First-principles data

When the B_Si defect 3.0 Å beneath the Co/Si-terminated (100) surface of CoSi is calculated with RPBE on rescaled rev-vdW-DF2 geometries (remark: the same calculation in rev-vdW-DF2 missed its lab check on pure metals), the solute segregation energy (zero at the corresponding site 4.4 Å deep, negative where this site is more stable) is 0.01 eV.

When HfCl4 adsorbed on a full inhibitor layer of pyrrole (bound by pyrrole + OH* → C4H4N* + H2O; 3.3 per nm²), less one molecule per cell, on amorphous HfO2 with 6.7 OH/nm² (1.19 nm² cell) is calculated with ωB97M-V//r2SCAN+rVV10 (remark: not checked against measurements; includes a rearrangement of the surface; one patch of a glass that a learned potential made), the molecular adsorption energy, E(surface + molecule) − E(surface) − E(molecule) is -2.45 eV.

We ran HSE06 on r2SCAN geometries on a Zn atom (bonded to 5 O; 2.92 Å from the defect) at an O vacancy holding one H (charge -1; as H on metal; the missing O was bonded to 2 In, 1 Ga and 1 Zn; nearest metals In at 1.3 Å, In at 2.1 Å, Ga at 2.3 Å, Zn at 2.7 Å and Ga at 3.4 Å) in amorphous InGaZnO4 (cooled at 3 K/ps) (remark: such values missed their lab check; a learned potential made the glass; metals trap two of the electrons, and in HSE06 such forms are almost never as stable as charge +1) and found that its ⁶⁷Zn C_Q is -27.3 MHz.

We ran rev-vdW-DF2//r2SCAN+rVV10 on the reaction NH3(g) → N(surface) + 3/2 H2(g) on initially bare Ru(0001), after adsorbing 1.3 N per nm² (0.76 nm² cell) (remark: r2SCAN+rVV10 missed its lab check) and found that its integral reaction energy at this coverage, averaged from zero coverage is -0.42 eV.

When the reaction Ru(EtCp)2 → Ru(EtCp)* + EtCp* (Ru(EtCp)2 = bis(ethylcyclopentadienyl)ruthenium) at a full inhibitor layer of benzotriazole (bound by benzotriazole → C6H4N3* + ½ H2; 4.7 per nm²) on clean copper (111) surface (1.48 nm² cell, gas at 10 Pa) is calculated with transition-state theory on rev-vdW-DF2//r2SCAN+rVV10 (remark: not checked against measurements; a surface atom is drawn up, over an unknown barrier; from a constrained structure, not a true saddle; with estimated vibrations), the Arrhenius activation energy at 250 °C, relative to the adsorbed state is 4.21 eV, the log10 of the rate constant from the adsorbed state in s⁻¹ at 250 °C is -26.7 and the log10 of the reactive uptake coefficient at 250 °C is -40.9.

We ran scalar-relativistic Hartree-Fock on a single gas-phase pair of neutral Rh and Lu atoms (lowest electronic state found, head-on collision, by centre-of-mass energy) (remark: not checked against measurements) and found that its distance of closest approach at 1 eV is 1.941 Å, its distance of closest approach at 3 eV is 1.799 Å, its distance of closest approach at 10 eV is 1.598 Å, its distance of closest approach at 30 eV is 1.393 Å, its distance of closest approach at 100 eV is 1.152 Å and its distance of closest approach at 300 eV is 0.934 Å.

We ran HSE06 ΔSCF on r2SCAN geometries on an O atom (of a hydroxyl; neighbours In at 2.18 Å (which has 6 O), In at 2.23 Å (5 O), In at 2.36 Å (6 O); H at 0.984 Å; 0.98 Å from the defect) at interstitial H (charge +1; as a hydroxyl; nearest metals In at 2.5 Å, In at 2.6 Å, In at 2.9 Å, In at 3.1 Å and In at 3.3 Å) in amorphous In2O3 (remark: a learned potential made the glass; the structure isn't a minimum in HSE06; without the cell's charged background, about 0.2 eV higher per unit of positive charge) and found that its O 1s core-level binding energy shift relative to the O average in the defect-free film is 2.10 eV.

We ran r2SCAN ΔSCF on r2SCAN+rVV10 geometries on a C atom (bonded to 3 H and C; one of 4 alike) of gaseous bis(acetylacetonato)nickel (Ni(acac)2) (isolated molecule) (remark: its lab check passed, but lacked some of these elements) and found that its vacuum-referenced C 1s core-level binding energy calibrated against one experimental peak is 290.53 eV, its carbon 1s core-electron binding energy shift (ΔCEBE) from C bonded to 4 H in gaseous CH4 is -0.31 eV, its initial-state contribution to the carbon 1s chemical shift from carbon with 4 bonded hydrogen neighbours in CH4 vapour is 0.60 eV and its C 1s core-level shift minus its initial-state part, relative to C bonded to 4 H in gas-phase CH4 is -0.91 eV.